Computed values

When C7H3F2P (P21/m, #11) is calculated with PET-MAD-S 1.6+D3(BJ) (machine-learned potential), the K0 is 8 GPa.